According to HSE06 hybrid DFT, RbInMo₂O₈ (rubidium indium molybdate) in P-3m1 has an E_f of -1.98 eV atom⁻¹.